{"formula": "monoclinic ZrO2", "sg": "P21/c", "case": "Ga on Zr's site next to interstitial F, charge 0, on the O site with 3 Zr at 2.05 to 2.16 Å, atom: O with 1 Ga at 2.00 Å and 3 Zr at 2.23 to 2.36 Å, 2.0 Å from the defect", "xc": "PBEsol ΔSCF on r²SCAN geometries", "remark": "such values missed their lab check", "O 1s binding energy shift with respect to the corresponding site in the pristine bulk [eV]": 0.08, "O 1s core-level binding energy shift relative to the average over O sites in the perfect crystal [eV]": 0.30}
{"formula": "bilayer of a-Al2O3 on top of a-SiO2", "case": "O atom (bonded to 1 Si at 1.68 Å and 2 Al at 1.89 to 1.91 Å; 2.6 Å from the defect's centre; 0.2 Å into the amorphous SiO2 from the interface) at an O vacancy with added H (charge +1; 1.1 Å into the amorphous Al2O3 from the interface) in a stack", "xc": "PBEsol ΔSCF on HSE06 geometries", "remark": "atoms' shifts narrowly missed their lab check; one small model of the interface; includes this model's interface dipole", "O 1s CLS vs. mean BE inside defect-free a-Al2O3 [eV]": 1.25, "initial-state term of the O 1s XPS chemical shift, measured from the mean peak position within the amorphous Al2O3 layer of the model without the defect [eV]": 1.18, "O 1s final-state shift, referenced to the mean peak position in the interior of the pristine amorphous Al2O3 [eV]": 0.07}
{"formula": "bixbyite In2O3", "sg": "Ia-3, No. 206", "case": "(Ga_In + v_In) complex, charge -1, on the In site with 6 O at 2.13 to 2.23 Å, atom: O with 1 O at 1.50 Å and 2 In at 2.26 to 2.29 Å, 1.9 Å from the defect", "xc": "HSE06 ΔSCF on r²SCAN geometries", "remark": "such values missed their lab check", "O 1s binding energy shift with respect to the pristine bulk [eV]": 1.11}
{"formula": "OH-terminated α-cristobalite SiO2(101) bearing 4.9 single Si–OH groups per square nanometer", "case": "O atom (in CH3O3S; bonded to S; accepting 2 H bonds from O) of the adsorbed product of the step OH* + MeSO3H → O3SMe* + H2O, at a coverage of 0.61/nm²", "xc": "HSE06 ΔSCF on r²SCAN+rVV10 geometries", "remark": "not checked against measurements; the product may have lower forms", "O 1s core-electron binding energy (CEBE) shift referenced to O attached to S in an isolated CH3SO3H molecule [eV]": -0.06}